Calculated properties

La2YTi3O9 (lanthanum yttrium titanium oxide) (space group P-3m1) / SCAN / density of states within about 0.4 eV of the Fermi level: 0.411 states/eV per atom
VRu2IrO8 (vanadium ruthenium iridium oxide) (space group Imm2), at 10 GPa / AM05+U / density of states within about 0.4 eV of the Fermi level: 0.482 states/eV per atom